First-principles data

amorphous Al2O3 with 7.2 OH per nm², O atom (bonded to C and Si; one of 2 alike) of intact adsorbed (3-aminopropyl)triethoxysilane, coverage 0.45 per nm² by r2SCAN ΔSCF on r2SCAN+rVV10 geometries (remark: its lab check passed, but had no case like this; one small patch, and a learned potential made the glass; the surface is metastable, as it has a lower form) => binding energy Eb of the oxygen 1s level with respect to the vacuum level of the surface without adsorbates (calibrated to one measured line) 537.31 eV, XPS chemical shift of O 1s from the substrate component 1.28 eV, O 1s core-level shift excluding final-state screening, relative to the same line of the substrate 0.77 eV, O 1s final-state shift vs. the substrate line 0.51 eV
AlN (10-10) face with all top aluminum sites singly occupied by NH2 and all top nitrogen sites singly occupied by hydrogen, surface N atom (bonded to 2 H and Al, and to Si of the adsorbate; 0.1 Å above the adsorbate-free surface's top heavy atom; one of 2 alike) beside intact adsorbed SiCl4, surface coverage 1.08 nm⁻² by PBEsol ΔSCF on r2SCAN+rVV10 geometries (remark: its lab check passed, but had no case like this) => binding energy Eb of the nitrogen 1s level with respect to the vacuum level of the surface without adsorbates (calibrated to one measured line) 403.02 eV, XPS chemical shift of N 1s from the substrate component 2.07 eV
hydroxylated bixbyite In2O3(111) surface with a bridging OH density of 3.4 nm⁻², reaction O-InMe2* + O3 → O-InMe(CH2-OOOH)* (oxidant's insertion; following O-H* + InMe3 → O-InMe2* + CH4; the grafted In is bonded to one O and one OH of the surface), 1.78 nm² slab cell by transition-state theory on HSE06-D3(BJ)//r2SCAN+rVV10 (remark: not checked against measurements; a higher saddle may lie on the way; a lower path may exist; one determinant describes ozone poorly) => log₁₀ of the first-order rate constant for reaction from the adsorbed state, in s⁻¹, at 300 °C 6.4, log₁₀ of the first-order rate constant for reaction from the adsorbed state, in s⁻¹, at 400 °C 7.5
(101)-oriented α-cristobalite SiO2 with a single-silanol surface concentration of 4.9 × 10¹⁴ cm⁻², Si atom (in Cl2HO3Si; bonded to O and 2 Cl, and to O of the surface) of the adsorbed product of the step O-SiHCl2* + O3 → O-SiCl2(OOOH)* (earlier: SiHCl3 binds at O-H and loses Cl as HCl), surface coverage 0.61 nm⁻² by r2SCAN+rVV10 (remark: the product may have lower forms) => silicon–oxygen bond length 1.65 angstrom, smallest bonded Si–Cl distance 2.01 angstrom, largest bonded Si–Cl distance 2.03 angstrom, Si–O(surf) bond length 1.61 angstrom, vertical position with respect to the top non-H surface atom prior to adsorption 1.6 angstrom